According to r²SCAN+rVV10, InGa3 (space group Pm-3m) has a theoretical density of 6.81 g/cc, an energy above the lowest-energy combination of other phases of 131 meV atom⁻¹, a cohesive energy of 2.80 eV per atom and a DOS(EF) of 0.38 per eV per atom.
At the r²SCAN+rVV10 level, Mg3CdTe4 (space group P-43m) shows a theoretical density of 4.29 g/cc, an energy above the lowest-energy combination of other phases of 2 meV atom⁻¹ and a cohesive energy of 3.00 eV per atom.
At the r²SCAN+rVV10 level, CsMgP7 (space group P212121) shows a theoretical density of 2.53 g/cc, an energy above the lowest-energy combination of other phases of 62 meV atom⁻¹ and a cohesive energy of 3.43 eV per atom.
At the r²SCAN+rVV10 level, KTlTe (space group Pnma) shows a theoretical density of 5.57 g/cc, an energy above the lowest-energy combination of other phases of 10 meV atom⁻¹ and a cohesive energy of 2.70 eV per atom.
At the r²SCAN+U level, BaCr2Si2O7 (space group Pnma) shows a theoretical density of 4.16 g/cc and an energy above the lowest-energy combination of other phases of 30 meV atom⁻¹.
According to r2SCAN, magnesium polonide (space group F-43m) has a theoretical density of 5.25 g/cc, an energy above the lowest-energy combination of other phases of -402 meV atom⁻¹ and a cohesive energy of 2.72 eV per atom. In experiments on MgPo (NiAs type, P63/mmc), the density is 6.7 g/cm³ (calculated from lattice parameters).
According to r2SCAN, RbKCdSn (space group Pmmn) has a theoretical density of 3.69 g/cc, an energy above the lowest-energy combination of other phases of 4 meV atom⁻¹ and a cohesive energy of 1.76 eV per atom.
According to r2SCAN, TlAlP2 (space group I-42d) has a theoretical density of 5.15 g/cc, an energy above the lowest-energy combination of other phases of 104 meV atom⁻¹ and a cohesive energy of 3.41 eV per atom.
According to HSE06, Li6Hf2Zr5TiNi8In6Pb2 (space group Cm) has a theoretical density of 7.77 g/cc and an energy above the lowest-energy combination of other phases of 146 meV atom⁻¹.
According to r2SCAN, Cs2Rb2Se (space group R-3m) has a theoretical density of 2.49 g/cc, an energy above the lowest-energy combination of other phases of 73 meV atom⁻¹, a cohesive energy of 1.78 eV per atom and a DOS(EF) of 0.68 per eV per atom.
At the r2SCAN level, ZrRhIn (space group P-62m) shows a theoretical density of 9.09 g/cc, an energy above the lowest-energy combination of other phases of 28 meV atom⁻¹, a cohesive energy of 5.23 eV per atom and a DOS(EF) of 0.69 per eV per atom.
According to r2SCAN, ZnBeS2 (space group Pmc21) has a theoretical density of 3.41 g/cc, an energy above the lowest-energy combination of other phases of 26 meV atom⁻¹ and a cohesive energy of 3.87 eV per atom.
At the r²SCAN+rVV10 level, cristobalite-type BPO4 (space group I-4) shows a theoretical density of 2.85 g/cc, an energy above the lowest-energy combination of other phases of -182 meV atom⁻¹ and a cohesive energy of 6.06 eV per atom. In experiments on BPO4 (I-4), the density is 2.802 g/cm³ (high-cristobalite type, X-ray density).
According to r²SCAN+rVV10, LiBiSe2 (space group R-3m) has a theoretical density of 6.51 g/cc, an energy above the lowest-energy combination of other phases of -21 meV atom⁻¹ and a cohesive energy of 3.22 eV per atom.
At the SCAN level, BaPbMnTcO6 (space group F-43m) shows a theoretical density of 8.13 g/cc.
According to r2SCAN, Fe3Co2NiSi2 (space group P42/mcm) has a theoretical density of 7.52 g/cc, an energy above the lowest-energy combination of other phases of 16 meV atom⁻¹, a cohesive energy of 5.04 eV per atom and a DOS(EF) of 0.29 per eV per atom.
At the r2SCAN level, RbSrBi (space group Pnma) shows a theoretical density of 4.78 g/cc, an energy above the lowest-energy combination of other phases of -51 meV atom⁻¹ and a cohesive energy of 2.49 eV per atom.
At the r2SCAN level, Zn4SeS3 (space group I-42m) shows a theoretical density of 4.46 g/cc, an energy above the lowest-energy combination of other phases of 6 meV atom⁻¹ and a cohesive energy of 3.10 eV per atom.
According to r²SCAN+rVV10, Ag3TaS4 (space group I-42m) has a theoretical density of 5.68 g/cc, an energy above the lowest-energy combination of other phases of 22 meV atom⁻¹ and a cohesive energy of 4.27 eV per atom.
At the r2SCAN level, Y4As3Se (space group Pm-3m) shows a theoretical density of 5.60 g/cc, an energy above the lowest-energy combination of other phases of 7 meV atom⁻¹, a cohesive energy of 5.37 eV per atom and a DOS(EF) of 0.21 per eV per atom.
At the r²SCAN+D4 level, niobium ditelluride (space group P63/mmc) shows a theoretical density of 6.86 g/cc, an energy above the lowest-energy combination of other phases of -51 meV atom⁻¹ and a DOS(EF) of 0.38 per eV per atom. In the lab, NbTe2 (hexagonal) shows a density of 7.6 g/cm³ (298 K).
At the r²SCAN+rVV10 level, Li2W4O8I3Br7 (space group P-1) shows a theoretical density of 5.45 g/cc, an energy above the lowest-energy combination of other phases of 29 meV atom⁻¹ and a cohesive energy of 4.59 eV per atom.
According to r2SCAN, ZrGeSi (space group Cmcm) has a theoretical density of 6.07 g/cc, an energy above the lowest-energy combination of other phases of 8 meV atom⁻¹, a cohesive energy of 5.39 eV per atom and a DOS(EF) of 0.20 per eV per atom.
According to r2SCAN, K3La2O4 (space group P-3m1) has a theoretical density of 3.81 g/cc, an energy above the lowest-energy combination of other phases of 42 meV atom⁻¹, a cohesive energy of 4.92 eV per atom and a DOS(EF) of 0.07 per eV per atom.
According to r2SCAN, Li2CaTiO4 (space group I-42m) has a theoretical density of 3.10 g/cc, an energy above the lowest-energy combination of other phases of 25 meV atom⁻¹ and a cohesive energy of 5.59 eV per atom.
According to r2SCAN, Cu2O (space group Fd-3m) has a theoretical density of 3.24 g/cc, an energy above the lowest-energy combination of other phases of 241 meV atom⁻¹ and a cohesive energy of 3.82 eV per atom. Measurements on Cu2O (Pn-3m) find a density of 6 g/cm³ (293 to 298 K) and a cohesive energy of 1094.4 kJ/mol (298 K).
According to r²SCAN+U, CuZnVO4 (space group R-3) has a theoretical density of 4.32 g/cc and an energy above the lowest-energy combination of other phases of 19 meV atom⁻¹.
At the r2SCAN level, K2SrBeI4Br2 (space group C2/c) shows a theoretical density of 3.31 g/cc, an energy above the lowest-energy combination of other phases of 42 meV atom⁻¹ and a cohesive energy of 3.08 eV per atom.
At the r2SCAN level, Ni6Zr7S14 (space group P3) shows a theoretical density of 5.03 g/cc, an energy above the lowest-energy combination of other phases of -1 meV atom⁻¹ and a cohesive energy of 5.47 eV per atom.
According to r2SCAN, RbMoBr4 (space group P21/c) has a theoretical density of 4.21 g/cc, an energy above the lowest-energy combination of other phases of 28 meV atom⁻¹ and a cohesive energy of 3.16 eV per atom.
According to r2SCAN, Li4Al3Te6I (space group R3) has a theoretical density of 3.91 g/cc, an energy above the lowest-energy combination of other phases of 3 meV atom⁻¹ and a cohesive energy of 3.21 eV per atom.
At the r2SCAN level, Ca2Th4P5 (space group P-3m1) shows a theoretical density of 6.40 g/cc, an energy above the lowest-energy combination of other phases of 20 meV atom⁻¹, a cohesive energy of 5.63 eV per atom and a DOS(EF) of 0.51 per eV per atom.